crystal  symmetry  case  method  remark  result
Sc2GeSe  R-3m  +3.38% shear strain between [0001] and [1-100]  DFT-HSE06  -  density of states within about 0.2 eV of the Fermi energy 0.122 states/eV per atom; strain energy per atom 4.793 meV per atom; shear stress σs 2.203 GPa
PtNO₂F₆  Cmmm  at a pressure of 2 GPa  DFT (LDA)  -  density of states within about 0.2 eV of the Fermi energy 0.695 states/eV per atom; electron spin polarization in an energy window around EF -57.92 %; maximum local spin moment 0.462 μB
Ti₂Ru  P4/mmm  -  DFT-PBEsol  -  density of states within about 0.2 eV of the Fermi energy 0.889 states/eV per atom; ħω_p (directional average) 4.219 eV; ħω_p,ab 4.598 eV; c-axis Drude plasma frequency 3.334 eV; product of resistivity and electron mean free path, averaged over directions 9.857 10⁻¹⁶ Ω m²; basal-plane ρλ 8.571 10⁻¹⁶ Ω m²
MgYZn₂Ga  I4̄m2  -  OFR2  -  density of states within about 0.2 eV of the Fermi energy 0.419 states/eV per atom
VTa₅Pt₂  P4̄m2  -  WC  -  density of states within about 0.2 eV of the Fermi energy 1.199 states/eV per atom; electron spin polarization in an energy window around EF 9.57 %; maximum local spin moment 0.461 μB
Nb3RuCN2  Imm2  -  DFT-HSE06  -  density of states within about 0.2 eV of the Fermi energy 0.442 states/eV per atom
Ru₂PtNi  Cmmm  +1.6% (100) biaxial strain  DFT-PBEsol  -  density of states within about 0.2 eV of the Fermi energy 1.526 states/eV per atom; average Fermi velocity 3.450 10⁵ m/s; ħω_p (directional average) 7.410 eV; product of resistivity and electron mean free path, averaged over directions 4.224 10⁻¹⁶ Ω m²; strain energy per atom 9.792 meV per atom; mean in-plane stress (negative in compression) 7.234 GPa
D019 WCo₃  -  uniaxial strain ∥ [0001]: -1%  DFT-PBEsol  -  density of states within about 0.2 eV of the Fermi energy 0.779 states/eV per atom; electron spin polarization in an energy window around EF -1.82 %; maximum local spin moment 0.279 μB; strain energy per atom 1.896 meV per atom; applied uniaxial stress (σ > 0 for tension) -5.043 GPa
BaLuCu₂Ge₂  P3̄m1  -  HSE12+SOC  -  density of states within about 0.2 eV of the Fermi energy 0.302 states/eV per atom
indium antimonide  P4/nmm  -  LDA (VWN)  -  density of states within about 0.2 eV of the Fermi energy 0.293 states/eV per atom
CsCo₂P₂  I4/mmm  uniaxial strain ∥ [001]: -1.6%  DFT-HSE06  -  density of states within about 0.2 eV of the Fermi energy 0.192 states/eV per atom; strain energy per atom 1.273 meV per atom; applied uniaxial stress (σ > 0 for tension) -1.338 GPa
Ti₃IrRhIn₃  P6̄  -  DFT-PBEsol  doubtful: the average over energy may be far from the value at the Fermi level itself, and can even change the other way  density of states within about 0.2 eV of the Fermi energy 0.510 states/eV per atom